{"compound": "amorphous InGaZnO4 of low density (5.24 g/cm³)", "system": "O atom (neighbours Ga at 1.82 Å (which has 4 O), Ga at 1.87 Å (3 O), In at 2.24 Å (6 O); 3.09 Å from the defect) at an O vacancy (charge +1; the missing O was bonded to 2 Ga and 1 Zn; nearest metals Zn at 1.8 Å, Ga at 1.8 Å, Ga at 2.8 Å, Ga at 3.7 Å and In at 3.9 Å)", "method": "DFT-r2SCAN", "remark": "not checked against measurements; a learned potential made the glass; this form is never the stable one in HSE06", "¹⁷O isotropic hyperfine coupling constant [MHz]": -48.7, "¹⁷O HFC tensor principal value of least magnitude [MHz]": -37.1, "¹⁷O hyperfine principal value (intermediate in magnitude) [MHz]": -37.8, "principal ¹⁷O hyperfine coupling constant of largest magnitude [MHz]": -71.2}